First-principles data

NiPt<sub>3</sub>Si<sub>4</sub> (space group #6), +2% biaxial strain in the (010) plane, other dimensions held
functional: DFT (PBE)
average nearest-neighbor distance: 2.412 Å
shortest Pt–neighbor distance in the first coordination shell: 2.382 Å
largest Pt–ligand distance in the first coordination shell: 2.991 Å

Ba4Zr2SnPbO12 (space group I4/mmm), +1.12% shear strain between [110] and [001]
functional: DFT (PBEsol)
average nearest-neighbor distance: 2.247 Å
shortest Ba–neighbor distance in the first coordination shell: 2.935 Å
largest Ba–ligand distance in the first coordination shell: 2.980 Å